First-principles data

DFT-PBE gives CuAu-ordered GaAlAs2 [P-4m2] a lattice constant a of 4.071 Å and a c lattice constant of 5.742 Å.

DFT-PBEsol gives PZT 50/50 (Pb<sub>2</sub>ZrTiO<sub>6</sub>) [Amm2] a lattice constant a of 4.021 Å, a unit-cell parameter b of 8.008 Å, a c lattice constant of 8.367 Å, a ρ<sub>calc</sub> of 8.007 g/cm^3, an avg. NN distance r<sub>NN</sub> of 2.039 Å and a minimum distance between any two atoms of 1.775 Å.

DFT-r2SCAN predicts that Cu-site Ag (site 2 of 2) in MgCuO2 [P21/m] (sublattice concentration 1/8) has a lattice constant a of 7.515 Å, a unit-cell parameter b of 2.872 Å, a c lattice constant of 7.505 Å, a doped-site bond distance d<sub>avg</sub>, averaged over the 4 nearest neighbours of 2.369 Å and a change in cell volume per atom of 2.259 %.

DFT-PBEsol predicts that the point defect B<sub>C</sub> (site 1 of 7) in 21R-silicon carbide [R3m] (doped with 4.76% boron) has a lattice constant a of 3.088 Å, a c lattice constant of 53.21 Å, a doped-site bond distance d<sub>avg</sub>, averaged over the 4 nearest neighbours of 1.944 Å and a change in cell volume per atom of 1.057 %.

DFT-r2SCAN gives Ga substituting for Ge (next to 6 Ge, 2 Ti and 4 W) in WTiGe2 [Pmm2] (6.25% Ga) a lattice constant a of 3.117 Å, a unit-cell parameter b of 4.097 Å, a c lattice constant of 4.903 Å, a doped-site bond distance d<sub>avg</sub>, averaged over the 12 nearest neighbours of 2.819 Å and a change in cell volume per atom of -0.060 %.

DFT-r2SCAN predicts that NbSrKPO<sub>6</sub> [F-43m] has a lattice constant a of 7.578 Å.

DFT-PBE predicts that the point defect N<sub>O</sub> (site 2 of 4) in BST50 (BaSrTi<sub>2</sub>O<sub>6</sub>) [Amm2] (doped with 8.33% nitrogen) has a lattice constant a of 3.919 Å, a unit-cell parameter b of 7.920 Å, a c lattice constant of 8.565 Å, a doped-site bond distance d<sub>avg</sub>, averaged over the 2 nearest neighbours of 1.996 Å and a change in cell volume per atom of 2.963 %.

DFT-PBE gives MoW<sub>3</sub>Si<sub>8</sub> [C2/m] a lattice constant a of 9.095 Å, a unit-cell parameter b of 9.127 Å and a c lattice constant of 4.547 Å.